Calculated properties

Crystal & Space group & Functional & Volume [Å³ per atom] \\
\hline
AsS2 & P42nm & r2SCAN+D3(BJ) & 28.4 \\